DFT results

Task: estimate the optB88-vdW//r²SCAN+rVV10 result for the reaction O-H* + Ru(EtCp)2 → O-Ru(EtCp)* + EtCpH (Ru(EtCp)2 = bis(ethylcyclopentadienyl)ruthenium) at a full inhibitor layer of bis(dimethylamino)dimethylsilane (bound by SiMe2(NMe2)2 + H* → SiC4H12N* + C2H7N; 2.0 per nm²), less one molecule per cell, on β-Si3N4(0001) with surface group densities of 6.0 nm⁻² (OH) and 6.0 nm⁻² (NH) (1.50 nm² periodic slab model) (remark: not checked against measurements; from a constrained structure, not a true saddle; the slab has a lower form).
Answer: transition-state energy relative to the separated reactants -0.10 eV, reaction barrier from the adsorbed state 1.32 eV and ETS(inhibited) − ETS(uninhibited), each at its best site -0.62 eV

Q: What does optB88-vdW//r²SCAN+rVV10 give for the reaction [C2F3O2]* + Mo(CO)6 → [C2F3O2]Mo(CO)5* + CO at a full inhibitor layer of CF3COOH (bound by CF3COOH + OH* → C2O2F3* + H2O; 3.6 per nm²), less one molecule per cell, on a-Al2O3 with an OH site density of 7.2 sites/nm² (1.11 nm² periodic slab model) (remark: not checked against measurements; one patch of a glass that a learned potential made; the slab has a lower form)?
A: The transition-state energy relative to the separated reactants is 0.32 eV, the reaction barrier from the adsorbed state is 1.48 eV, the reaction energy from the separated reactants to the adsorbed products is 0.15 eV and the overall reaction energy, separated reactants to separated products is 0.43 eV.

Task: estimate the optB88-vdW//r²SCAN+rVV10 result for the reaction O-H* + Ru(cymene)(chd) → O-Ru(chd)(cymene·H)* (Ru(cymene)(chd) = (1,3-cyclohexadiene)(p-cymene)ruthenium) at a full inhibitor layer of acetic acid (bound by AcOH + OH* → C2H3O2* + H2O; 0.7 per nm²) on methylated amorphous SiO2 with 2.8 × 10¹⁴ Si-CH3/cm² and 1.4 × 10¹⁴ OH/cm² (SiOCH model) (1.45 nm² periodic slab model) (remark: not checked against measurements; an unconfirmed saddle; one patch of a glass that a learned potential made; the slab may have a lower form).
Answer: transition-state energy relative to the separated reactants 0.89 eV, reaction barrier from the adsorbed state 1.95 eV and ETS(inhibited) − ETS(uninhibited), each at its best site 0.53 eV

Q: What does optB88-vdW//r²SCAN+rVV10 give for the reaction Mo(NtBu)2(NMe2)2 → Mo(NtBu)2(NMe2)* + NMe2* (Mo(NtBu)2(NMe2)2 = bis(tert-butylimido)bis(dimethylamido)molybdenum) at a full inhibitor layer of butanal (bound by butanal → C4H7O* + ½ H2; 4.0 per nm²) on clean tungsten (110) surface (1.48 nm² periodic slab model) (remark: not checked against measurements; a structure isn't fully relaxed; from a constrained structure, not a true saddle; the inhibitors move aside, over an unknown barrier)?
A: The transition-state energy relative to the separated reactants is 3.90 eV, the reaction barrier from the adsorbed state is 4.89 eV and the ETS(inhibited) − ETS(uninhibited), each at its best site is 8.70 eV.

Task: estimate the rev-vdW-DF2//r²SCAN+rVV10 result for the reaction MoCl5 → MoCl4* + Cl* at a full inhibitor layer of hexanethiol (bound by HexSH → C6H13S* + ½ H2; 5.6 per nm²), less one molecule per cell, on pristine TiN(100) (1.78 nm² periodic slab model) (remark: not checked against measurements; from a constrained structure, not a true saddle; the inhibitors move aside, over an unknown barrier; the top may be a constrained point on the way into the layer).
Answer: transition-state energy relative to the separated reactants -0.31 eV and ETS(inhibited) − ETS(uninhibited), each at its best site 4.52 eV

Q: What does rev-vdW-DF2//r²SCAN+rVV10 give for the reaction [C2H5S]* + Ru(EtCp)2 → EtCp* + [C2H5S]Ru(EtCp) (Ru(EtCp)2 = bis(ethylcyclopentadienyl)ruthenium) at a full inhibitor layer of ethanethiol (bound by EtSH → C2H5S* + ½ H2; 6.1 per nm²) on clean copper (111) surface (1.48 nm² periodic slab model) (remark: not checked against measurements; a higher saddle may lie on the way; a surface atom is drawn up, over an unknown barrier; an inhibitor lifts off the surface, over an unknown barrier; from a constrained structure, not a true saddle)?
A: The transition-state energy relative to the separated reactants is 3.54 eV and the reaction barrier from the adsorbed state is 3.94 eV.

Task: estimate the r²SCAN+rVV10 result for the reaction [C6H13S]* + Hf(NMe2)4 → NMe2* + [C6H13S]Hf(NMe2)3 (Hf(NMe2)4 = tetrakis(dimethylamido)hafnium) at a full inhibitor layer of hexanethiol (bound by HexSH → C6H13S* + ½ H2; 5.7 per nm²) on clean ruthenium (0001) surface (1.57 nm² periodic slab model) (remark: not checked against measurements; from a constrained structure, not a true saddle).
Answer: transition-state energy relative to the separated reactants 6.47 eV and reaction barrier from the adsorbed state 6.96 eV

Task: estimate the HSE06-D3(BJ)//r²SCAN+rVV10 result for the reaction [C4H10N]* + HfCl4 → Cl* + [C4H10N]HfCl3 at a full inhibitor layer of butylamine (bound by BuNH2 + OH* → C4H10N* + H2O; 4.2 per nm²), less one molecule per cell, on amorphous HfO2 with 6.7 OH per nm² (1.19 nm² cell) (remark: not checked against measurements; from a constrained structure, not a true saddle; one patch of a glass that a learned potential made; the constraint may raise the top; the products lie above the transition state).
Answer: transition-state energy relative to the separated reactants -1.07 eV